DFT results

NbZrO4 (P-4m2) (under biaxial strain of -2.4% in the (001) plane) was studied in DFT (PBEsol), where its mean atomic volume equals 10.3 A^3/atom. InGaNSb (P3m1) (+3% biaxial strain in the (0001) plane) was studied in DFT (PBE), where its mean atomic volume equals 23.7 A^3/atom. zinc silicon nitride (R3m) was studied in PBE+D3 (remark: doubtful), where its mean high-frequency relative permittivity equals 5.953. Within revPBE, rocksalt strontium selenide (Fm-3m) is found to have an effective mass of electrons of 0.38 m₀. Within DFT (PBE), AgInCuSn (Pm) is found to have a density of states within about 0.2 eV of the Fermi energy of 0.348 states/eV per atom. InB2AlP4 (Amm2) (under uniaxial strain of +2% in the [001] direction, other dimensions fixed) was studied in DFT (PBEsol), where its frequency of the lowest Γ-point optical mode (negative values denote imaginary frequencies) equals 58.11 cm^-1. LiYF2I2 (R3m) was studied in PBE+D3(BJ), where its hole conductivity effective mass (directional harmonic mean) equals 0.759 m₀. Within r2SCAN meta-GGA, AgCu3Mn2F12 (Cmmm) is found to have a largest local spin magnetic moment μ_spin of 4.370 Bohr magnetons. Within GFN1-xTB (tight binding), vanadium mononitride (P6_3/mmc) (under biaxial strain of -3% in the (0001) plane) is found to have a frequency of the lowest Γ-point optical mode (negative values denote imaginary frequencies) of 135.3 cm^-1. Within DFT (PBEsol), NaAuCl2 (Amm2) is found to have an a-axis lattice constant of 3.849 Å, a b-axis length of 3.624 Å, a cell parameter along the c axis of 12.32 Å, a volumetric mass density of 5.619 g/cm³ and an average nearest-neighbor distance of 2.646 Å. cubic SrNbO3 was studied in SCAN (remark: doubtful), where its density of states within about 0.2 eV of the Fermi energy equals 0.234 states/eV per atom. WPF (P-6m2) (at 2 GPa) was studied in PBE+D3(BJ), where its volume change equals -3.103 %.